Ir5Sn7 in I4mm, structure optimized with r2SCAN / r²SCAN + Boltzmann transport with a constant mean free path (remark: this method missed its lab check) / ordinary weak-field Hall coefficient at 295 K (negative if electron-like) (field along a): 11.3 ×10⁻¹⁰ m³/C / ordinary weak-field Hall coefficient at 295 K (negative if electron-like) (field along c): 9.82 ×10⁻¹⁰ m³/C / ordinary weak-field Hall coefficient at 295 K (negative if electron-like) (averaged over directions): 10.8 ×10⁻¹⁰ m³/C
1T-nickel ditelluride / PBEsol + Boltzmann transport with electron-phonon scattering (remark: the same calculation in r2SCAN missed its lab check on Hall coefficients for a constant mean free path; without dispersion, so weakly bound layers or chains may lie too far apart; may not be converged) / ordinary weak-field Hall coefficient at 295 K (negative if electron-like) (field along a): -0.259 ×10⁻¹⁰ m³/C / ordinary weak-field Hall coefficient at 295 K (negative if electron-like) (field along c): 0.200 ×10⁻¹⁰ m³/C / ordinary weak-field Hall coefficient at 295 K (negative if electron-like) (averaged over directions): -0.106 ×10⁻¹⁰ m³/C / phonon-limited Hall mobility at 295 K (from the means over directions): 0.59 cm²/(V s)
ScNiSi3 in Cmmm, after r2SCAN structural relaxation, unit cell with c < a < b / PBEsol + Boltzmann transport with a constant mean free path (remark: the same calculation in r2SCAN missed its lab check; a component's sign depends on the scattering that is assumed; so anisotropic that a polycrystal's value can lie far from the mean) / ordinary weak-field Hall coefficient at 295 K (negative if electron-like) (field along a): -0.815 ×10⁻¹⁰ m³/C / ordinary weak-field Hall coefficient at 295 K (negative if electron-like) (field along b): 4.32 ×10⁻¹⁰ m³/C / ordinary weak-field Hall coefficient at 295 K (negative if electron-like) (field along c): -2.74 ×10⁻¹⁰ m³/C / ordinary weak-field Hall coefficient at 295 K (negative if electron-like) (averaged over directions): 0.255 ×10⁻¹⁰ m³/C
Re2C in P63/mmc, structure optimized with r2SCAN / r²SCAN + SOC + Boltzmann transport with a constant relaxation time (remark: the same calculation in r2SCAN missed its lab check on Hall coefficients for a constant mean free path; so anisotropic that a polycrystal's value can lie far from the mean) / ordinary weak-field Hall coefficient at 295 K (negative if electron-like) (field along a): 0.779 ×10⁻¹⁰ m³/C / ordinary weak-field Hall coefficient at 295 K (negative if electron-like) (field along c): -2.38 ×10⁻¹⁰ m³/C / ordinary weak-field Hall coefficient at 295 K (negative if electron-like) (averaged over directions): -0.272 ×10⁻¹⁰ m³/C
rock-salt ScSb in Fm-3m, r2SCAN structure / PBEsol + Boltzmann transport with a constant mean free path (remark: the same calculation in r2SCAN missed its lab check; without dispersion, so weakly bound layers or chains may lie too far apart; the mean Hall coefficient's sign depends on the scattering that is assumed) / ordinary weak-field Hall coefficient at 295 K (negative if electron-like): -4.50 ×10⁻¹⁰ m³/C
Nb3Al2C in P4132, r2SCAN structure / r²SCAN + Boltzmann transport with a constant relaxation time (remark: this method missed its lab check on Hall coefficients for a constant mean free path) / ordinary weak-field Hall coefficient at 295 K (negative if electron-like): -8.35 ×10⁻¹⁰ m³/C
Ta2CrB2 in P4/mbm, structure optimized with r2SCAN / PBEsol + Boltzmann transport with a constant mean free path (remark: the same calculation in r2SCAN missed its lab check; a component's sign depends on the scattering that is assumed) / ordinary weak-field Hall coefficient at 295 K (negative if electron-like) (field along a): 2.10 ×10⁻¹⁰ m³/C / ordinary weak-field Hall coefficient at 295 K (negative if electron-like) (field along c): -9.38 ×10⁻¹⁰ m³/C / ordinary weak-field Hall coefficient at 295 K (negative if electron-like) (averaged over directions): -1.72 ×10⁻¹⁰ m³/C
AlB2-type zirconium diboride, structure optimized with r2SCAN / PBEsol + Boltzmann transport with a constant relaxation time (remark: the same calculation in r2SCAN missed its lab check on Hall coefficients for a constant mean free path) / ordinary weak-field Hall coefficient at 295 K (negative if electron-like) (field along a): -23.9 ×10⁻¹⁰ m³/C / ordinary weak-field Hall coefficient at 295 K (negative if electron-like) (field along c): -14.7 ×10⁻¹⁰ m³/C / ordinary weak-field Hall coefficient at 295 K (negative if electron-like) (averaged over directions): -20.8 ×10⁻¹⁰ m³/C
BaPt in P63/mmc, structure optimized with r2SCAN / r²SCAN + Boltzmann transport with a constant mean free path (remark: this method missed its lab check; a component's sign depends on the scattering that is assumed; the bands' parts of the mean Hall coefficient nearly cancel, so unequal scattering could change even its sign) / ordinary weak-field Hall coefficient at 295 K (negative if electron-like) (field along a): -5.33 ×10⁻¹⁰ m³/C / ordinary weak-field Hall coefficient at 295 K (negative if electron-like) (field along c): 11.2 ×10⁻¹⁰ m³/C / ordinary weak-field Hall coefficient at 295 K (negative if electron-like) (averaged over directions): 0.173 ×10⁻¹⁰ m³/C
ScCd3 in P63/mmc, r2SCAN structure / r²SCAN + Boltzmann transport with a constant relaxation time (remark: this method missed its lab check on Hall coefficients for a constant mean free path; the mean Hall coefficient's sign depends on the scattering that is assumed) / ordinary weak-field Hall coefficient at 295 K (negative if electron-like) (field along a): -0.785 ×10⁻¹⁰ m³/C / ordinary weak-field Hall coefficient at 295 K (negative if electron-like) (field along c): 0.584 ×10⁻¹⁰ m³/C / ordinary weak-field Hall coefficient at 295 K (negative if electron-like) (averaged over directions): -0.328 ×10⁻¹⁰ m³/C
LaGeI in P-3m1, r2SCAN structure / PBEsol + Boltzmann transport with a constant relaxation time (remark: the same calculation in r2SCAN missed its lab check on Hall coefficients for a constant mean free path; without dispersion, so weakly bound layers or chains may lie too far apart; so anisotropic that a polycrystal's value can lie far from the mean; numerically unsure, as it hardly conducts in one direction) / ordinary weak-field Hall coefficient at 295 K (negative if electron-like) (field along a): -3.27 ×10⁻¹⁰ m³/C / ordinary weak-field Hall coefficient at 295 K (negative if electron-like) (field along c): -2.84 ×10⁻¹⁰ m³/C / ordinary weak-field Hall coefficient at 295 K (negative if electron-like) (averaged over directions): -3.12 ×10⁻¹⁰ m³/C
B2 ScIr in Pm-3m, r2SCAN structure / r²SCAN + Boltzmann transport with a constant mean free path (remark: this method missed its lab check; the bands' parts of the mean Hall coefficient nearly cancel, so unequal scattering could change even its sign) / ordinary weak-field Hall coefficient at 295 K (negative if electron-like): 1.67 ×10⁻¹⁰ m³/C